First-principles data

MgMn3CrO8 (Cm) was studied in r²SCAN+U (remark: the magnetic order is undecided), where its maximum local moment m_max equals 3.35 Bohr magnetons, its μ_0M_s equals 0.00 T and its lowest energy among non-FM spin configurations, referenced to FM equals -5 meV per magnetic atom.

Cs2LiAuI6 (I4/mmm) was studied in r2SCAN, where its computed minimum direct band gap equals 0.96 eV.

Within r²SCAN+rVV10, RbBiFe2O5 (Cmc2_1) is found to have a magnetization M of 0.0 μ_B/atom.

Within r2SCAN, FeTh2S5 (C2/c) is found to have a maximum local moment m_max of 3.39 Bohr magnetons, a μ_0M_s of 0.00 T and a lowest energy among non-FM spin configurations, referenced to FM of -62 meV per magnetic atom.

Within r2SCAN, MgRu (P4/mmm) is found to have a ΔE_f of 0.2 eV per atom.

Within r2SCAN, CaW2O7 (Cmc2_1) is found to have a mean atomic volume of 12 Å³ per atom.

BaMgCdAs2 (I-4m2) was studied in r²SCAN+rVV10, where its mean atomic volume equals 26 Å³ per atom.

Within r2SCAN, K2Sr(O2)2 (P-4m2) is found to have a density of 3.40 g/cm^3 and an E_coh of 3.49 eV per atom.

Within r²SCANh, gallium orthotantalate (GaTaO4) (C2/m) is found to have a computed minimum direct band gap of 5.92 eV, a density of 7.06 g/cm^3 and a ΔE vs. competing phases of 12 meV/atom.

Within r2SCAN, HgPt4S5 (I-4m2) is found to have a ΔE_f of -0.4 eV per atom.

elemental antimony (Sb) (Cmce) was studied in r²SCAN+rVV10, where its magnetization M equals 0.0 μ_B/atom.

Within PBE, perchlorate of potash (KClO4) (I4_1/a) is found to have a density of 2.35 g/cm^3, a ΔE vs. competing phases of 48 meV/atom and an E_coh of 3.08 eV per atom. Experiment gives KClO4 (Pnma) a density of 2520 kg/m³ (298 K).

ordered Cs0.5K1.5Se (P-3m1) was studied in HSE06, where its computed electronic band gap equals 2.7 eV.

KPaO3 (Pm-3m) (temperature: 1200) was studied in PET-MAD corrected by r²SCAN, by heating in classical dynamics, where its onset temperature of the first change in average crystal symmetry in MD heating runs using a DFT-corrected machine-learning potential equals 112 K.

LiHgPO4 (P-42_1m) was studied in r²SCAN+rVV10, where its magnetization M equals 0.0 μ_B/atom.

Ba4FeO5 (P1) was studied in r²SCAN+U (remark: the magnetic order is undecided), where its maximum local moment m_max equals 3.20 Bohr magnetons, its μ_0M_s equals 0.00 T and its lowest energy among non-FM spin configurations, referenced to FM equals 0.0 meV per magnetic atom.